Calculated properties

We ran r²SCAN+rVV10 on an inhibitor layer of (tert-butyl)(dimethylamino)dimethylsilane (bound by SiMe2(tBu)(NMe2) → SiC8H20N* + ½ H2) on bare Ru(0001) (1.57 nm² cell, 0.6 molecules per nm²) and found that its average carbon–ruthenium distance for the bonds that attach the adsorbate to the surface is 2.31 Å, its average nitrogen–ruthenium distance for the bonds that attach the adsorbate to the surface is 2.32 Å, its mean net Bader charge of the largest adsorbed fragment per molecule is -0.27 e and its change in the cell's dipole moment from the uninhibited surface (positive if its positive end points outward) is 0.94 e Å. We ran r²SCAN+rVV10 on the reaction O-[C10H23Si]* + MoCl5 → O-MoCl4* + [C10H23Si]Cl at a full inhibitor layer of (dimethylamino)dimethyl(octyl)silane (bound by SiMe2(nOct)(NMe2) + H* → SiC10H23* + C2H7N; 2.8 per nm²), less one molecule per cell, on a-SiO2 slab with 4.1 surface OH per nm² (1.45 nm² supercell) (remark: one patch of a glass that a learned potential made; the reference layer relaxed to a lower form; the slab has a lower form) and found that its Bader charge on the reacting O atom in the transition state is -1.56 e, its Bader charge on the reacting Si atom in the transition state is 2.90 e, its Bader charge on the reacting Mo atom in the transition state is 2.16 e and its Bader charge on the reacting Cl atom in the transition state is -0.53 e. We ran transition-state theory on r²SCAN+rVV10 on the reaction Ru(CO)3(tmm·H)* + H2 → RuH(CO)3(tmm·H)* + H* (with that H on an atom that held the fragment) on TiN(111), with a full layer of O in the places of the next N, and H on one O in three, carrying the product of O-H* + Ru(tmm)(CO)3 → O-Ru(CO)3(tmm·H)* (0.93 nm² supercell, gas pressure 10 Pa) (remark: not checked against measurements; a by-product's leaving isn't counted; a product has no bond to the surface, and might desorb; from a constrained structure, not a true saddle; other bonds change too; the precursor's own reaction is doubtful; the product can fall back, so it assumes a further step that takes 1 s; the reference surface relaxed to a lower form; with estimated vibrations) and found that its common logarithm of the net per-site reaction rate in s⁻¹ at 150 °C, competition from other reactions ignored is -6.8, its common logarithm of the net per-site reaction rate in s⁻¹ at 250 °C, competition from other reactions ignored is -7.5, its common logarithm of the net per-site reaction rate in s⁻¹ at 350 °C, competition from other reactions ignored is -8.0 and its common logarithm of the net per-site reaction rate in s⁻¹ at 450 °C, competition from other reactions ignored is -8.3. When the reaction HfCl4 → HfCl3* + Cl* at a full inhibitor layer of aniline (bound by aniline → C6H6N* + ½ H2; 3.4 per nm²) on clean WC(0001) (W-terminated) (0.88 nm² supercell) is calculated with r²SCAN+rVV10 (remark: the inhibitors move aside, over an unknown barrier; the layer has a lower form), the reacting Hf···Cl separation at the transition state is 3.84 Å, the reacting Cl···W separation at the transition state is 3.05 Å and the reacting Hf···W separation at the transition state is 4.57 Å. We ran transition-state theory on HSE06-D3(BJ)//r²SCAN+rVV10 on the reaction Ru(dmbd)(CO)3 → RuC9H10O3* (in which its C bonds to the surface's O; Ru(dmbd)(CO)3 = tricarbonyl(2,3-dimethylbutadiene)ruthenium) on unpassivated a-Al2O3 slab without adsorbates (1.11 nm² supercell, gas pressure 10 Pa) (remark: r2SCAN+rVV10 missed its lab check on sticking probabilities; one patch of a glass that a learned potential made; the product can fall back, so it assumes a further step that takes 1 s) and found that its common logarithm of the net per-site reaction rate in s⁻¹ at 150 °C, competition from other reactions ignored is 1.4, its common logarithm of the net per-site reaction rate in s⁻¹ at 250 °C, competition from other reactions ignored is -2.0, its common logarithm of the net per-site reaction rate in s⁻¹ at 350 °C, competition from other reactions ignored is -4.2 and its common logarithm of the net per-site reaction rate in s⁻¹ at 450 °C, competition from other reactions ignored is -5.8. We ran transition-state theory on r²SCAN+rVV10 on the reaction HfCp(NMe2)3 → Hf(C5H5)(NMe2)2* + NMe2* (HfCp(NMe2)3 = (cyclopentadienyl)tris(dimethylamido)hafnium) at a full inhibitor layer of 1-octanethiol (bound by OctSH → C8H17S* + ½ H2; 6.1 per nm²), less one molecule per cell, on bare W(110) surface (1.48 nm² supercell, gas pressure 10 Pa) (remark: not checked against measurements; from a constrained structure, not a true saddle; the final products' energy is unknown; the inhibitors move aside, over an unknown barrier; with estimated vibrations) and found that its common logarithm of the net per-site reaction rate in s⁻¹ at 150 °C, competition from other reactions ignored is -103.6, its common logarithm of the net per-site reaction rate in s⁻¹ at 250 °C, competition from other reactions ignored is -85.2 and its common logarithm of the net per-site reaction rate in s⁻¹ at 350 °C, competition from other reactions ignored is -72.6. We ran transition-state theory on optB88-vdW//r²SCAN+rVV10 on the reaction [C9H21NO3Si]H* + Hf(NMe2)4 → [C9H21NO3Si]Hf(NMe2)3* + HNMe2 (Hf(NMe2)4 = tetrakis(dimethylamido)hafnium) at a full inhibitor layer of (3-aminopropyl)triethoxysilane (bound by APTES → SiC9H22NO3* + H*; 1.7 per nm²) on amorphous Si3N4 with 4.3 NH2 and 4.3 NH per nm² (1.16 nm² cell, gas at 10 Pa) (remark: not checked against measurements; an unconfirmed saddle; its edge-sharing tetrahedra may be unusually reactive; one patch of a glass that a learned potential made; the reference layer relaxed to a lower form; the slab has a lower form; with estimated vibrations) and found that its Ea(from adsorbed state, 250 °C) in the Arrhenius rate law is 0.96 eV, its log10[k(250 °C)/s⁻¹] for the adsorbed precursor state reacting is 3.9, its log10 of the rate constant of the reverse reaction in s⁻¹ at 250 °C is 9.4 and its log10 of the probability of reaction per gas-surface collision at 250 °C is -9.1. We ran optB88-vdW//r²SCAN+rVV10 on the reaction C4H10O3P* + H2 → BuPO3H2 + H* at a full inhibitor layer of butylphosphonic acid (bound by BuPO3H2 + OH* → PC4H10O3* + H2O; 1.4 per nm²) on amorphous WO3 with 4.1 OH per nm² (a model of tungsten's native oxide) (1.46 nm² cell) (remark: r2SCAN+rVV10 missed its lab check on layers' densities and losses; one patch of a glass that a learned potential made; other bonds change too) and found that its reaction energy from the separated reactants to the separated products is 2.65 eV and its energy required to desorb the gaseous product is 1.29 eV. When the reaction [C4H9S]* + Si(OH)(OtBu)3 → OH* + [C4H9S]Si(OtBu)3 (Si(OH)(OtBu)3 = tris(tert-butoxy)(hydroxy)silane) at a full inhibitor layer of butanethiol (bound by BuSH → C4H9S* + ½ H2; 6.1 per nm²) on bare Cu(111) surface (1.48 nm² supercell) is calculated with rev-vdW-DF2//r²SCAN+rVV10 (remark: not checked against measurements; a surface atom is drawn up, over an unknown barrier; an inhibitor lifts off the surface, over an unknown barrier; from a constrained structure, not a true saddle), the TS energy relative to separated reactants is 4.07 eV and the activation energy from the adsorbed state is 4.59 eV. We ran transition-state theory on optB88-vdW//r²SCAN+rVV10 on the reaction MoOCl4 → MoOCl3* + Cl* on bare Rh(111) surface (0.99 nm² supercell, gas pressure 10 Pa) (remark: r2SCAN+rVV10 missed its lab check on sticking probabilities; a lower, reacted state exists; an upper limit; its electronic state is in doubt; no saddle was found; r2SCAN+rVV10's magnetism here may be an artefact) and found that its common logarithm of the net per-site reaction rate in s⁻¹ at 150 °C, competition from other reactions ignored is 4.2, its common logarithm of the net per-site reaction rate in s⁻¹ at 250 °C, competition from other reactions ignored is 4.2, its common logarithm of the net per-site reaction rate in s⁻¹ at 350 °C, competition from other reactions ignored is 4.1 and its common logarithm of the net per-site reaction rate in s⁻¹ at 450 °C, competition from other reactions ignored is 4.1. We ran transition-state theory on ωB97M-V//r²SCAN+rVV10 on the reaction Ru(dmbd)(CO)3 → Ru(dmbd)(CO)2* + CO (Ru(dmbd)(CO)3 = tricarbonyl(2,3-dimethylbutadiene)ruthenium) on unpassivated a-HfO2 slab without adsorbates (1.19 nm² supercell, gas pressure 10 Pa) (remark: r2SCAN+rVV10 missed its lab check on sticking probabilities; a lower path may exist; one patch of a glass that a learned potential made) and found that its common logarithm of the net per-site reaction rate in s⁻¹ at 150 °C, competition from other reactions ignored is -5.6, its common logarithm of the net per-site reaction rate in s⁻¹ at 250 °C, competition from other reactions ignored is -4.7, its common logarithm of the net per-site reaction rate in s⁻¹ at 350 °C, competition from other reactions ignored is -4.4 and its common logarithm of the net per-site reaction rate in s⁻¹ at 450 °C, competition from other reactions ignored is -4.1. When the reaction Ru(acac)3 → Ru(acac)2* + acac* (Ru(acac)3 = tris(acetylacetonato)ruthenium) on hydroxylated m-ZrO2(-111) with 4.5 bridging OH/nm² (1.33 nm² supercell, gas pressure 10 Pa) is calculated with transition-state theory on optB88-vdW//r²SCAN+rVV10 (remark: r2SCAN+rVV10 missed its lab check on sticking probabilities; a lower, reacted state exists; with estimated vibrations), the log10[k(250 °C)/s⁻¹] for the adsorbed precursor state reacting is 3.4.